1. Ce3B2N4 (Immm), Va_N (q = 0), under nitrogen-rich conditions: DFT (r2SCAN) formation energy E_f 3.6 eV
2. ilmenite-type ZnGeO3 (R-3), Va_O (q = 0), under oxygen-rich conditions: hybrid DFT (HSE06) formation energy E_f 4.8 eV
3. CdTiO3 (Pna21), neutral O vacancy, O-rich: DFT (r2SCAN) formation energy E_f 4.6 eV
4. Ga2SiTe (P-3m1), Va_Te (q = 0), under tellurium-rich conditions: r2SCAN+rVV10 formation energy E_f 2.6 eV